{"formula": "Ag4Ti2SeSTe4", "sg": "Cm", "xc": "PET-MAD-S 1.6 (machine-learned potential)", "remark": "doubtful: the cell and its end members may not have kept one structure", "energy of mixing ΔE_mix (reference states: Ag2TiSeTe2 and Ag2TiSTe2, both in space group Cmc21) [meV per atom]": 17.74}